DFT results

## Y3O4Br (space group P4/mmm)
BLYP results
formation enthalpy: -3.45 eV per atom

## Ba2CuSi2O7 (space group P-42_1m), at 6 GPa
r2SCAN0 results
theoretical bandgap energy: 5.24 eV

## IrRuZnGa (space group F-43m)
PET-OMat-S (machine-learned potential) results
Hill shear modulus: 86.57 GPa
aggregate Young's modulus Y (VRH): 227.4 GPa
C11: 285.3 GPa
C12: 161.8 GPa
C44: 108.6 GPa
Poisson's ratio (Voigt–Reuss–Hill average): 0.313

## AlIn3Se4 (space group P1), P1 order with 50% unlike pairs
r2SCAN+D3(BJ) results
cell volume per atom: 28.3 Å³ per atom

## HgMgS2 (space group R3m)
GGA-PBEsol results
remark: doubtful
ε(0): 12.5

## K2NaLaF6 (space group I4/m), +0.75% biaxial strain in the (001) plane
vdW-DF3-opt1 results
theoretical minimum direct energy gap: 6.164 eV

## Li2AgF3 (space group P-3m1), at 6 GPa
r²SCAN results
lowest photon energy hν with α ≥ 10 μm⁻¹: 4.419 eV
power reflection coefficient at 589 nm: 7.458 %
RI at 589 nm: 1.751
extinction coefficient k at 589 nm: 0.000
RI at 193 nm: 1.656
extinction coefficient k at 193 nm: 0.704

## As4SO7 (space group P-1), at 3 GPa
r2SCAN+D3(BJ) results
cell length a: 6.510 Å
lattice parameter b: 7.043 Å
lattice parameter c: 7.765 Å
volumetric mass density: 4.307 g/cm³
avg. NN distance rNN: 1.750 Å
minimum first-shell distance around S: 2.019 Å

## BaCo2Si (space group P63/mmc), -1.2% biaxial strain in the (0001) plane
GGA-PBEsol results
cell volume per atom: 19.0 Å³ per atom

## LaAlTiO5 (space group C2/c)
vdW-DF3-opt2 results
theoretical bandgap energy: 3.62 eV

## FeNO4 (space group C2)
PET-OMat-S (machine-learned potential) results
cell volume per atom: 12.6 Å³ per atom

## MgIr2C6 (space group Cmmm)
r²SCAN results
volumetric mass density: 6.954 g/cm³
avg. NN distance rNN: 2.022 Å
cell length a: 7.023 Å
lattice parameter b: 7.067 Å
lattice parameter c: 9.253 Å
avg. NN distance at the C site (3 neighbors): 2.108 Å

## Mg4RuCu3 (space group P4/mmm)
r²SCAN results
bulk modulus: 89 GPa

## Cu2Cr3TaS8 (space group R-3m), spins parallel
HSE results
magnetic moment: 0.64 μ_B/atom

## CaNaAuGeS4 (space group C2), -4.5% biaxial strain in the (010) plane, other dimensions held
HSE results
electron effective mass: 0.49 m_e

## WRu (space group Pm-3m)
GGA-PBEsol results
electronic DOS in a window of about ±0.2 eV centered on the Fermi energy: 1.768 states/eV per atom
mean magnitude of the group velocity on the Fermi surface: 3.639 10⁵ m/s
spin polarisation near the Fermi level: 13.59 %
highest spin moment of any atom: 0.377 μ_B